Calculated properties

| Compound | Space group | System | Functional | Remark | Substitution energy [eV] |
|---|---|---|---|---|---|
| YB2C | Pbam | N substituting for B (next to 1 B and 2 C), 1 in 16 | PET-OMAD-S (machine-learned potential) | - | 1.13 |
| δ′-Ti2N | I41/amd | Se substituting for N, 1 in 10 | SCAN+rVV10 | doubtful: it includes the strain energy of another functional's geometry | 5.20 |
| Ta2NbW3C6 | Cm | Mo substituting for W (site 2 of 3), 1 in 6 | rSCAN | doubtful: it includes the strain energy of another functional's geometry | -0.04 |
| La3AlN | R-3m, rhombohedral | arsenic at the nitrogen position, sublattice concentration 1/7 | DFT-r2SCAN | doubtful | 2.07 |
| CaAgGe2 | Pnma, orthorhombic | hafnium at the calcium position, sublattice concentration 1/8 | DFT-r2SCAN | - | 1.88 |
| Li2FeBr4 | Cmmm, orthorhombic | chromium at the iron position, sublattice concentration 1/4 | r2SCAN+rVV10 | - | -0.67 |
| Ba5Nb4O15 | P-3m1, trigonal | zirconium at the niobium position (3-fold site), sublattice concentration 1/4 | MACE-MPA-0 (machine-learned potential) | - | 0.21 |
| Si5CGe4 | P1, triclinic | antimony at the germanium position (site 4 of 4), sublattice concentration 1/12 | DFT-PBEsol | - | 0.95 |
| Ca2Pt4ZnSn3 | C222, orthorhombic | indium at the tin position (4-fold site), sublattice concentration 1/9 | DFT-PBEsol | - | 0.27 |
| CaPdIn5 | P4/mmm | Mg substituting for In (11-fold site), 1 in 20 | r2SCAN+SOC | doubtful: it includes the strain energy of another functional's geometry | -0.11 |
| Cs2SrCdAs2 | P-4m2, tetragonal | phosphorus at the arsenic position, sublattice concentration 1/16 | DFT-HSE06 | - | 0.33 |
| AuCuTeSe3 | P21/m, monoclinic | niobium at the tellurium position, sublattice concentration 1/4 | DFT-HSE06 | doubtful: it includes the strain energy of another functional's geometry | 2.33 |
| ilmenite-type zinc metasilicate | - | indium at the zinc position, sublattice concentration 1/8 | MACE-MPA-0+D3(BJ) (machine-learned potential) | - | 0.97 |
| TiAu2 | I4/mmm | Pt substituting for Ti, 1 in 9 | PET-OMat-S (machine-learned potential) | - | 1.83 |
| HfPtS2Se2 | P3m1, trigonal | arsenic at the selenium position (next to 3 Pt), sublattice concentration 1/8 | rVV10 | doubtful | 0.80 |
| Sc6InGa | P4/mmm, tetragonal | tin at the gallium position, sublattice concentration 1/4 | r2SCAN+SOC | - | -0.41 |
| AuCu5Sn6 | R-3, rhombohedral | indium at the tin position, sublattice concentration 1/12 | DFT-PBEsol | - | 0.05 |
| HfTi2NbN4 | P4mm, tetragonal | chromium at the titanium position (site 1 of 2), sublattice concentration 1/8 | PET-OMat-S (machine-learned potential) | - | 2.88 |
| CsCl-type rhodium aluminide | - | germanium at the rhodium position, sublattice concentration 1/32 | DFT-r2SCAN | doubtful | 3.98 |
| Hf3Ti2Ge3 | P63/mcm, hexagonal | bismuth at the germanium position, sublattice concentration 1/12 | SevenNet-l3i5 (machine-learned potential) | - | 1.63 |
| L12 TaIr3 | - | niobium at the tantalum position, sublattice concentration 1/8 | DFT-r2SCAN | - | 0.24 |
| Hf3Ta4NbC8 | Cm, monoclinic | oxygen at the carbon position (site 2 of 8), sublattice concentration 1/24 | r2SCAN+D3(BJ)-ATM | - | -3.56 |
| Np2Ni2In | P4/mbm, tetragonal | gallium at the indium position, sublattice concentration 1/6 | MACE-MPA-0 (machine-learned potential) | not the ground state | -0.39 |
| K2PdNiH6 | P-3m1, trigonal | iron at the nickel position, sublattice concentration 1/6 | SevenNet-l3i5 (machine-learned potential) | - | 0.10 |
| Sc4SnBiN2 | P-6m2, hexagonal | oxygen at the nitrogen position, sublattice concentration 1/8 | DFT-r2SCAN | - | -1.75 |
| Pb2CdS3 | P-3m1, trigonal | bromine at the sulfur position (next to 3 Cd and 3 Pb), sublattice concentration 1/27 | DFT-r2SCAN | - | 0.37 |
| indium gallium zinc oxide (InGaZnO4) | R3m, rhombohedral | germanium at the zinc position, sublattice concentration 1/4 | AM05 | doubtful: it includes the strain energy of another functional's geometry | 1.73 |
| Be2Si2P3As | C2, monoclinic | antimony at the arsenic position, sublattice concentration 1/6 | r2SCAN+D3(BJ) | - | 1.14 |
| wurtzite gallium(III) phosphide | P63mc, hexagonal | tin at the gallium position, sublattice concentration 1/18 | PET-OMat-S (machine-learned potential) | - | 1.10 |
| Pd3B | Pnma | Ag substituting for Pd (13-fold site), 1 in 24 | vdW-DF2 | doubtful: it includes the strain energy of another functional's geometry | 0.64 |
| Ti2Mo2C3 | R-3m | B substituting for C (next to 6 Ti), 1 in 12 | DFT-PBEsol | - | 1.21 |
| barium metatantalate (BaTa2O6) | C2/m, monoclinic | tungsten at the tantalum position, sublattice concentration 1/12 | SOGGA | doubtful: it includes the strain energy of another functional's geometry | 3.65 |